DFT results

1. methylated amorphous SiO<sub>2</sub> with 2.8 × 10¹⁴ Si-CH<sub>3</sub>/cm² and 1.4 × 10¹⁴ OH/cm² (SiOCH model), reaction Ru(tmm)(CO)3 → Ru(tmm)(CO)2* + CO (Ru(tmm)(CO)3 = tricarbonyl(trimethylenemethane)ruthenium) at a full inhibitor layer of HCOOH (bound by HCOOH + OH* → CHO2* + H2O; 1.4 per nm²), less one molecule per cell,, 1.45 nm² cell: r²SCAN+rVV10 (remark: an unconfirmed saddle; one patch of a glass that a learned potential made; the slab may have a lower form) Bader atomic charge of the O atom taking part in the reaction, at the transition state -1.67 e, Bader atomic charge of the Ru atom taking part in the reaction, at the transition state 0.87 e, Bader atomic charge of the C atom taking part in the reaction, at the transition state 1.14 e